crystal  space group  method  Nd–Cl nearest-neighbor distance [Å]  La–Cl nearest-neighbor distance [Å]
LaNdCl6  P-6, hexagonal  r²SCAN+rVV10  2.91  2.94